Simulation summary

HfTaGaC (P-3m1), -1% biaxial strain in the (11-20) plane by r²SCAN → out-of-plane strain normal to (11-20) 0.634 %
ScZrN (P-6m2), (11-20)-plane biaxial strain: +0.75% by r²SCAN → out-of-plane strain normal to (11-20) -0.308 %
niggliite (PtSn), (11-20)-plane biaxial strain: +0.8% by r²SCAN → out-of-plane strain normal to (11-20) -0.971 %
Zr3C2 (P-3m1), (11-20)-plane biaxial strain: +0.75% by r²SCAN → out-of-plane strain normal to (11-20) -0.358 %